[PBEsol ΔSCF on HSE06 geometries] slab of Al₀.₂₅Ga₀.₇₅N with Si₃N₄-covered polar faces, Si atom (bonded to 4 N at 1.65 to 1.86 Å; 3.3 Å from the defect's centre; 5.1 Å into the amorphous Si3N4 from the interface at the metal face (0001) of Al0.25Ga0.75N) at interstitial H (charge +1; 4.7 Å into the amorphous Si3N4 from the interface at the N face (000-1) of Al0.25Ga0.75N) in a stack (remark: atoms' shifts narrowly missed their lab check; one small model of the interface; the frozen core made Si's shifts 12% too large in test molecules): Si 2p binding energy shift relative to the average inside the defect-free amorphous Si₃N₄ = 0.62 eV, initial-state part of ΔE_B(Si 2p) w.r.t. the mean E_B of interior sites in amorphous Si₃N₄ with the defect absent = 0.72 eV, core-hole relaxation contribution to the Si 2p chemical shift vs. the defect-free a-Si₃N₄ interior average = -0.10 eV